Computed values

amorphous oxide of In and Ga in the atomic ratio 3:1, O atom (neighbours Ga at 1.93 Å (which has 4 O), In at 2.20 Å (5 O), In at 2.37 Å (5 O), In at 2.42 Å (6 O); 3.18 Å from the defect) at an O vacancy (charge 0; the missing O was bonded to 2 In and 2 Ga; nearest metals Ga at 1.7 Å, In at 2.3 Å, Ga at 2.4 Å, In at 2.5 Å and Ga at 3.5 Å) by r2SCAN (remark: such values missed their lab check; a learned potential made the glass; the structure isn't a minimum in HSE06; it may ionize in a larger cell) -> ¹⁷O quadrupole coupling constant (C_Q) 2.82 MHz, quadrupolar asymmetry parameter η_Q 0.77
the reactant complex of the gas-phase ligand exchange RuH2Cl2 + AlH3 → RuH3Cl + AlH2Cl, triplet by ωB97X-D3(BJ) -> H-Al MBO (additional reactant–reactant bond) 0.42, sum of Hirshfeld charges on the atoms of the first reactant -0.23 e, net spin population on the first reactant fragment 1.84
polar Pca2₁ ZrO2 containing Sr on 6.25% of cation sites together with compensating O-site vacancies on 3.12% of O sites, in-plane lattice fixed to the polar phase's (001) plane at +2% biaxial strain, most stable orientation of this phase, one Zr30Sr2O62 special quasirandom structure by r2SCAN+rVV10 (remark: not checked against measurements) -> computed band gap (counting any defect levels) 3.9 eV
SiH(CH3)3* → Si(CH3)3* + H* on Mo(110) precovered with 4.5 N(CH3)2/nm², 1.12 nm² surface supercell by RPBE//rev-vdW-DF2 (remark: the layer rearranges into a higher form than its reference, and a lower one may exist) -> transition-state energy referenced to the vapor-phase reactant 2.97 eV
solid Zr(C6H10NO)2(NEt2)2 (C6H10NO has SMILES CN=C(C)C=C(C)[O-]), crystal of discrete molecules packed in C2/c, 2 f.u. in the primitive cell by r2SCAN+rVV10//rev-vdW-DF2 (remark: the same calculation in rev-vdW-DF2 missed its lab check on differences between like compounds; melting and decomposition are ignored) -> log10 VP (Pa, 25 °C) -5.1, log10 VP (Pa, 100 °C) -0.3, log10 VP (Pa, 150 °C) 1.9, log10 VP (Pa, 200 °C) 3.7, subl. temp. (VP = 1 mmHg) 429 K
Ga vacancy (V_Ga) near the heterojunction of pseudomorphic Al0.5Ga0.5N with GaN(0001), 3.5 Å inside Al0.5Ga0.5N, measured from interface 2 with the N-polar (000-1) face of GaN, bonded to 4 N by HSE06 (remark: one site in one model; a metastable level; the defect moves or rebonds away from this site; a broken-symmetry spin state; this method missed its lab check; includes rebonding) -> vertical charge transition level above the GaN VBM (charge +2 → +1) 2.69 eV, reorganization energy in the final charge state, q = +2 → +1 2.48 eV, mass-weighted atomic displacement on charge capture or emission, ΔQ (+2/+1) 10.6 amu^½ Å
A-La2O3, complex formed by a missing lanthanum atom and substitutional hafnium on the lanthanum site (v_{La}–Hf_{La}), charge -3, spin 1/2, about C1 symmetry, nucleus: Hf with 5 O at 1.99 to 2.13 Å, part of the defect, 4.05 Å from the atom with the most spin by HSE06 (remark: not fully relaxed; probably depends on the cell's size; the isotropic part lacks core polarization) -> ¹⁷⁷Hf HFC principal value A_ii (lowest in magnitude) 22.1 MHz, intermediate-magnitude principal value of the ¹⁷⁷Hf hyperfine tensor 22.3 MHz, largest-magnitude principal value of the ¹⁷⁷Hf hyperfine tensor 22.7 MHz
reaction Al(N(CH3)2)* → Al* + N(CH3)2* on Al/Rh-terminated RhAl(110) precovered with 5.9 P per nm², 1.01 nm² surface supercell by harmonic transition-state theory on RPBE//rev-vdW-DF2 (remark: the surface itself rearranges; the barrier may be too high, as the path starts above the reactants' lowest state) -> log10 of the rate constant of the forward reaction in s⁻¹ at 200 °C 1.0, log10 of the rate constant of the forward reaction in s⁻¹ at 300 °C 3.2, log10 of the rate constant of the forward reaction in s⁻¹ at 400 °C 4.8, log10(k_rev/s⁻¹) at 300 °C, per site at unit coverages 11.9
oxygen vacancy with an added hydrogen atom near the interface of monoclinic HfO2(001) deposited on amorphous SiO2, 0.8 Å from interface 2, on the monoclinic HfO2 side by r2SCAN (remark: one site in one model; includes a wider rearrangement of the stack; not checked against measurements) -> binding energy (positive if bound) relative to interstitial H 4.7 Å into the monoclinic HfO2 (Fermi level at the CBM of monoclinic HfO2) 1.17 eV
zinc-blende InP (F-43m, #216), complex formed by a phosphorus-on-indium antisite and substitutional cadmium on the indium site (P_{In}–Cd_{In}), charge -1, C1 symmetry, local vibrational mode: the 2nd highest of 10 by PBEsol at r2SCAN's lattice -> harmonic wavenumber for a supercell of 64 lattice sites with single-k-point sampling 381 cm⁻¹
RuH2(PF3)4 adsorbed on aluminum-terminated RuAl(100) after deposition of 14.9 at./nm² of aluminum, 1.61 nm² surface supercell by RPBE//rev-vdW-DF2 (remark: the same calculation in rev-vdW-DF2 missed its lab check on clean surfaces; the layer is metastable) -> adsorption energy E_ads (negative = bound) 0.44 eV
Ag_6 supported on β-Si3N4 (10-10) with 4.5 NH2 per nm² and 4.5 NH per nm², minimum-energy piled-up or vertical arrangement by r2SCAN+rVV10 (remark: may include a change of the surface itself) -> minimum Ag-Ag interatomic distance in the cluster 2.56 Å, nearest-neighbor distance to a surface N atom 2.30 Å, Bader net charge on the supported cluster (positive = electron-deficient) -0.16 e, m_s of the cluster (Hirshfeld, net) 0.0 Bohr magnetons, energy to detach the cluster from the support with its shape held frozen (positive if bound) 4.50 eV
amorphous phase of Nb2O5, one Kr atom, most stable site in a single supercell, center 2.88 Å from the nearest unperturbed host atom, shortest guest–host distance d(Kr–O) = 2.97 Å by r2SCAN+rVV10 (remark: not checked against measurements; a learned potential made the glass) -> dissolution energy (referenced to the free gas, negative if favorable) -0.11 eV, zero-point energy correction to the solution energy 0.01 eV
BaSnO3 (Pm-3m), cubic perovskite structure, in tension along [100], other stresses relaxed by r2SCAN -> length of the most stretched Sn–O bond at 0% tensile strain 2.067 Å, length of the most stretched Sn–O bond at 1% tensile strain 2.087 Å, length of the most stretched Sn–O bond at 2.5% tensile strain 2.118 Å, length of the most stretched Sn–O bond at 5% tensile strain 2.170 Å
diffusion of the interstitial C along the coincidence interface of Al3Sc(111) with Ta-terminated WC-type TaN(0001), coincidence-site match of 1:4 surface cells, θ = 0°, TaN strain -1.6%, -1.6% by PBEsol (remark: the same calculation in r2SCAN missed its lab check; an idealized interface) -> migration activation energy E_a,m parallel to [10-1] 1.94 eV, migration activation energy E_a,m parallel to [-12-1] 1.94 eV, minimum migration barrier over directions, relative to the bulk value 0.03 eV, migration barrier in the easiest direction minus the bulk's, plus the segregation energy -0.69 eV
α-cristobalite SiO2(101) with 4.9 NH2 per nm², band of the Si-N stretch of NH2 bonded to Si (mixed with the motion of the slab's own bonds; 7 modes per cell) at the reacting site before the step N-H* + HfCl4 → N-HfCl3* + HCl, 1.6 nm² cell by PBEsol (remark: such values missed their lab check in r2SCAN+rVV10; one of several forms of this termination) -> intensity-weighted ⟨ν̃_harm⟩ 878 cm⁻¹
4H-SiC, complex formed by fluorine in an interstitial position and substitutional vanadium on the silicon site, 4H phase, q = 0, Si lattice site with 4 Si–C distances of 1.89–1.90 Å by r2SCAN (remark: such values missed their lab check) -> carbon 1s initial-state core-level shift (CLS) in binding energy with respect to the pristine crystal, for the one atom with the highest value among 3 inequivalent types 2.9 Å from the center of the defect 0.06 eV, initial-state chemical shift of the silicon 2p binding energy for one atom 3.5 Å from the centre of the defect, referenced to the perfect lattice 0.00 eV, ΔE_B(Si 2p) relative to the perfect crystal (initial state, mean of 2 atoms 3.9 Å from the defect centre) 0.15 eV, initial-state chemical shift of the silicon 2p binding energy for one atom 4.5 Å from the centre of the defect, referenced to the perfect lattice -0.19 eV, ΔE_B(Si 2p) relative to the perfect crystal (initial state, mean of 2 atoms 4.7 Å from the defect centre) -0.24 eV
pristine TiC(100), ordered monolayer of the carboxylic acid C5H10O2 (R-COOH → RCOO* + ½ H2, R = butyl), grafting density 3.57 molecules/nm², 1 per simulation cell by rev-vdW-DF2 (remark: this kind of calculation missed its lab check; such tilts were far too large) -> tail-group tilt (from surface normal) 67 degrees
ferroelectric o-phase (Pca21) Hf0.5Zr0.5O2 (001) layer between two grounded N-terminated TiN (111) contacts, 8 cation planes thick, ordered alloy, rock-salt TiN strained to fit the film, abrupt single-domain model, polarization counted from cubic fluorite, with 1/2 O removed for each outermost cation at its top interface, at the top electrode by LDA on r2SCAN+rVV10 geometries (remark: the same calculation in r2SCAN+rVV10 missed its lab check; an electrode reconstructed; includes any change in the interface's bonding) -> ferroelectric modulation of the electron barrier height (polarisation away from minus towards the electrode) -0.24 eV
Cl on O's site in amorphous In-Ga-Zn oxide (In:Ga:Zn = 10:1:1), at an O site originally bonded to Ga at 1.84 Å, In at 2.04 Å, In at 2.14 Å by HSE06 (remark: a learned potential made the glass; not checked against measurements; one site in one model; includes a lasting rearrangement of the glass) -> Fermi level, counted upwards from the conduction band minimum, at which the ion takes two electrons and parts into a neutral O vacancy and a distant ion (charge +1) 0.38 eV
Si0.5Ge0.5(100)-2×1 with 1 ML of H (one on every dimer atom), surface Si atom (bonded to Si and 2 Ge, and to Ga of the adsorbate; level with the adsorbate-free surface's top heavy atom) beside the adsorbed product of the step Si-H* + GaMe3 → Si-GaMe2* + CH4, coverage = 0.82/nm2 by PBEsol ΔSCF on r2SCAN+rVV10 geometries (remark: its lab check passed, but had no case like this; one random arrangement of the alloy; the product may have lower forms) -> Si 2p3/2 core-level binding energy (CLBE, from the surface's pre-adsorption vacuum level, aligned to one measured peak) 103.91 eV, Si 2p3/2 core-level shift with respect to the substrate line -0.17 eV
CH3OH* → CH2OH* + H* on Ru(10-15) precovered with 5.9 C2H5/nm², 1.35 nm² surface supercell by rev-vdW-DF2 (remark: the layer has a lower arrangement that the search missed; the barrier may be too high, as the path starts above the reactants' lowest state; the layer rearranges into a higher form than its reference, and a lower one may exist; the search may have missed a lower arrangement of the layer) -> length of the breaking C-H bond in the transition state 1.44 Å, magnitude of the imaginary frequency at the transition state in the rigid-slab approximation 837 cm⁻¹, Q_ads^TS (Bader, net) -0.17 e, ΔZPE‡ (forward) -0.18 eV
ZrCl4 adsorbed on Ge(110), with one H on each top Ge atom, coverage 0.74 per nm², intact by r2SCAN+rVV10 (remark: not checked against measurements) -> adsorption energy (negative if bound) -0.41 eV
homogeneous gas reaction in which Ni(CO)3 oxidatively adds H2S to afford NiH(SH)(CO)3 by PBE0-D3(BJ)//ωB97X-D3(BJ) (remark: the same calculation in ωB97M-V missed its lab check on activation energies) -> ΔH‡(298 K) relative to separated reactants on the singlet surface 88.6 kJ/mol
3C-GaP, gallium self-interstitial (Ga_{i}), N↑ − N↓ equivalent to 0 μB at q = +3 and 1 μB at q = +2 by r2SCAN (remark: one charge would lose its carrier to a band; such energies were too low in their lab check) -> vertical luminescence energy for conduction-band electron capture, initial defect charge +3 1.76 eV, vertical photoionisation energy for hole release from charge state +3 0.08 eV
elementary step *CH3CH(CH)O → *CH3CHCH + *O on the Si/Ti-terminated (131) facet of TiSi2 (C54 structure, a < b < c) by optB88-vdW//rev-vdW-DF2 (remark: the same calculation in rev-vdW-DF2 missed its lab check) -> forward barrier E_a,fwd, referenced to the adsorbed reactant 0.64 eV
WN (Pm-3m), interstitial Cl, Cl takes a site of N and pushes that atom out, under 1 bar of Cl2, if no compound forms by r2SCAN+rVV10 on rescaled r2SCAN geometries (remark: not checked against measurements; the lowest interstitial has a host atom off its site, which may take a high barrier to reach; in the undisturbed crystal it would dissolve less, bind to vacancies much more strongly and perhaps move faster) -> log10 of the chlorine solubility (atoms per host atom) at 100 °C -43.0, log10 of the chlorine solubility (atoms per host atom) at 400 °C -25.7, log10 of the chlorine solubility (atoms per host atom) at 800 °C -17.6
rhombohedral LaAlO3 (R-3c), vacancy of Al, net spin 0 μB at charge -1 and 1 μB at charge -2 by HISS (remark: one charge is never the lowest (negative U); from an extrapolated curve; such values missed their lab check) -> relaxation energy in charge state -1, from the equilibrium geometry of charge state -2 2.84 eV, relaxation energy in charge state -2, from the equilibrium geometry of charge state -1 5.51 eV
amorphous Ga-Zn oxide (Ga:Zn = 2:1), O atom (bonded to 1 Ga and 2 Zn; 3.71 Å from the defect) at an O vacancy (charge 0; the missing O was bonded to 2 Ga and 1 Zn; nearest metals Zn at 1.3 Å, Ga at 1.6 Å, Ga at 2.8 Å, Ga at 3.2 Å and Ga at 3.5 Å) by LAK on r2SCAN geometries (remark: such values missed their lab check; a learned potential made the glass; includes a lasting rearrangement of the glass) -> ¹⁷O quadrupole coupling constant (C_Q) 4.16 MHz
C (Fd-3m), Ga on C's site, charge 0, spin 1/2, about C3v symmetry, nucleus: C with 3 C at 1.50 to 1.52 Å and 1 Ga at 1.78 Å, 2.92 Å from the atom with the most spin, mean of 3 alike by HSE06 -> A_iso(¹³C) 2.15 MHz, dipolar ¹³C hyperfine coupling constant T (A∥ = a_iso + 2T) 4.88 MHz, Voronoi atomic spin population ρ 0.035 electrons, local s-channel spin population (PAW-sphere projection) 0.001 electrons, integrated p spin density inside the atomic PAW sphere 0.024 electrons
amorphous In-Ga oxide (In:Ga = 1:2), Ga atom (neighbours O at 1.81, 1.88 and 1.94 Å; H at 1.53 Å; nearest metal Ga at 3.04 Å; 1.53 Å from the defect) at an O vacancy holding two H (charge 0; as two H on metals; the missing O was bonded to 2 Ga; nearest metals Ga at 1.7 Å, Ga at 1.9 Å, Ga at 2.6 Å, In at 3.4 Å and In at 3.5 Å) by r2SCAN ΔSCF (remark: not checked against measurements; a learned potential made the glass; includes a lasting rearrangement of the glass) -> E_B(Ga 2p) − ⟨E_B(Ga 2p, defect-free film)⟩ 0.06 eV
S transport along the coincidence interface of Ir(111) with TaN(0001) of WC type, N-terminated, coincidence-site match of 16:13 surface cells, θ = 13.9°, TaN strain 2.7%, 2.7% by RPBE (remark: the same calculation in r2SCAN missed its lab check; an idealized interface) -> [-101] diffusion activation energy, migration plus any defect formation 1.60 eV, [1-21] diffusion activation energy, migration plus any defect formation 1.60 eV, activation energy in the easiest direction minus the bulk value -1.03 eV, segregation-corrected activation energy difference, Q_gb + E_seg − Q_bulk (easiest direction) -3.31 eV